We ran DFT-r2SCAN on CaSr2 (Cmcm) and found that its calculated energy gap is 0.00 eV.